DFT results

[r2SCAN] P42/mnm phase of SnO2 containing 1.7×10²¹ lead atoms per cm³ in place of 6.25% of its tin atoms, periodic array of neutral dopants, at the undoped r2SCAN lattice, site symmetry mmm (remark: not checked against measurements): average bond length around Pb = 2.137 angstrom, shortest distance from Pb to an atom in its first coordination shell = 2.124 angstrom, d_max(Pb–NN) = 2.143 angstrom, Pb displacement from the substitutional site = 0.00 angstrom, mean nearest-neighbour distance at the substitution site in the pristine host = 2.064 angstrom
[r2SCAN] Fd-3m Ge with [Pb_Ge] = 1.4×10²¹ cm⁻³ (3.12% of lattice sites), ordered array of charge-neutral dopants, undoped r2SCAN cell parameters, dopant point group -43m (remark: not checked against measurements): average bond length around Pb = 2.634 angstrom, Pb displacement from the substitutional site = 0.00 angstrom, mean nearest-neighbour distance at the substitution site in the pristine host = 2.458 angstrom
[r2SCAN] SiGe (space group F-43m) doped with 7.3×10²⁰ cm⁻³ Pb occupying 3.12% of the Ge sublattice, long-range-ordered alloy, periodic impurities in the neutral charge state, lattice vectors from r2SCAN before doping, defect point group -43m (remark: not checked against measurements): average bond length around Pb = 2.572 angstrom, Pb displacement from the substitutional site = 0.00 angstrom, mean nearest-neighbour distance at the substitution site in the pristine host = 2.402 angstrom